DFT (PBEsol) run on Y4Au4SiGe3 in Cm, +2.4% biaxial strain parallel to (010) finished: DOS within ~0.4 eV of EF = 0.404 states/eV per atom, strain energy per atom = 10.82 meV atom⁻¹, avg. in-plane stress (+ = tension) = 3.442 GPa